{"compound": "orthorhombic MnSbS₂Cl", "space_group": "Pnma, orthorhombic", "method": "GGA-PBEsol", "remark": "not the ground state", "calculated widest gap near the Fermi level [eV]": 0.398, "calculated gap between filled and empty levels [eV]": 0.398}
{"compound": "orthorhombic RbAgO₂", "space_group": "Cmcm, orthorhombic", "system": "Cl atom occupying an O lattice site (Cl_O), substituted fraction x = 1/16", "method": "HSE", "calculated widest gap near the Fermi level [eV]": 1.787, "calculated gap between filled and empty levels [eV]": 1.787, "net spin moment of the cell [μB]": 1, "largest spin moment on one atom [μB]": 0.393}
{"compound": "VOF2", "space_group": "Pnn2", "system": "Mn substituting for V, 1 in 8", "method": "r²SCAN+rVV10", "calculated widest gap near the Fermi level [eV]": 0.357, "calculated gap between filled and empty levels [eV]": 0.000}
{"compound": "tetragonal KCuH₂", "space_group": "I4̄2d, tetragonal", "method": "PBE0", "calculated widest gap near the Fermi level [eV]": 4.232, "calculated gap between filled and empty levels [eV]": 4.232}